Calculated properties

At the r²SCAN+rVV10 level, monoclinic C$_{12}$H$_{8}$MnN$_{4}$S$_{2}$ (space group C2/c, #15) shows an electron m* (∥ a) of 1.1 m₀.
At the DFT-r2SCAN level, rhombohedral La$_{2}$TiP$_{2}$N$_{6}$ (space group R$\bar{3}$m, #166) shows an absolute value of the nuclear quadrupole coupling constant of nitrogen of 0.697 MHz and a N NQR frequency ν$_{NQR}$ (highest line) of 0.573 MHz.
According to DFT-r2SCAN, monoclinic Sc$_{2}$RhGeSi (space group C2/m, #12) has an ε$_{1}$ at 633 nm of 5.8 and an absorptive part ε$_{2}$ of the complex permittivity for 633 nm light of 17.
At the DFT-r2SCAN level, monoclinic Li$_{3}$PaPu$_{2}$Se$_{6}$ (space group C2/m, #12) shows a nearest-neighbour Li–Se distance of 2.84 angstrom, a nearest-neighbour Pa–Se distance of 2.88 angstrom and a nearest-neighbour Pu–Se distance of 2.95 angstrom.
According to DFT-r2SCAN, monoclinic Nb$_{2}$Fe$_{2}$BiSb (space group Pm, #6) has a calculated min. direct gap (incl. SOC) of 1.04 eV.
At the DFT-r2SCAN level, orthorhombic Cu$_{3}$Cr$_{4}$Se$_{8}$ (space group Imm2, #44) shows a magnetic moment per atom of 0.74 μ_B/atom.
According to DFT-r2SCAN, tetragonal MgMn$_{5}$S$_{8}$ (space group I$\bar{4}$m2, #119) has a heat of formation of -1.01 eV atom⁻¹.
At the DFT-r2SCAN level, tetragonal Zr$_{4}$VNi$_{4}$P$_{4}$ (space group I4/m, #87) shows a mean imaginary dielectric constant ε₂ due to interband transitions at wavelengths of 800 to 2500 nm of 33.
At the DFT-r2SCAN level, monoclinic BaRuGe$_{2}$ (space group P2$_{1}$/m, #11) shows an EFG tensor eigenvalue V$_{zz}$ for Ba of -2.22 ×10²¹ V/m², a Ba quadrupolar asymmetry parameter η$_{Q}$ of 0.16, an absolute value of the nuclear quadrupole coupling constant of barium of 12.7 MHz, a Ba NQR frequency ν$_{NQR}$ (highest line) of 6.36 MHz, an EFG tensor eigenvalue V$_{zz}$ for Ru of -1.68 ×10²¹ V/m² and a Ru quadrupolar asymmetry parameter η$_{Q}$ of 0.55.
According to r²SCAN+U, Co1 K2 N6 Na1 O12 (space group Fm-3) has a K/G of 1.72, a v$_{l}$ of 4.51 km s⁻¹, a transverse sound velocity of 2.58 km s⁻¹, an average speed of sound of 2.87 km s⁻¹, a Debye temp. of 373 K and a minimum lattice thermal conductivity κ$_{min}$ of 1.0 W m⁻¹ K⁻¹.
At the DFT-r2SCAN level, orthorhombic Mg$_{6}$Zn$_{5}$Sn (space group Immm, #71) shows a bandwidth of hyperbolic dispersion of 0.00 eV and a mean imaginary dielectric constant ε₂ due to interband transitions at wavelengths of 800 to 2500 nm of 38.
According to DFT-r2SCAN, orthorhombic Sc$_{2}$GaAs (space group Cmcm, #63) has a volume per atom of 20.4 Å³ per atom.